- Pt2Ni3Pd3Ge4Si4 in I4mm, no. 107: vdW-DF-C09 density of states within about 0.4 eV of the Fermi level 0.296 states/eV per atom